First-principles data

With rev-vdW-DF2//r2SCAN+rVV10, we obtain for the reaction (O)2GaMe* + H2O → (O)2Ga(OH)* + CH4 (co-reactant's ligand exchange; following O-H* + GaMe3 → O-GaMe2* + CH4 and then O-H* + O-GaMe2* → (O)2GaMe* + CH4; the grafted Ga is bonded to two O of the surface) on OH-covered a-SiO2 with 4.1 OH sites per nm² (1.45 nm² surface cell) (remark: r2SCAN+rVV10 missed its lab check on barriers; one patch of a glass that a learned potential made) an activation barrier (from the adsorbed state) of 1.67 eV, a transition-state energy (relative to the separated reactants) of 0.68 eV and a reverse barrier (from the adsorbed products) of 1.35 eV.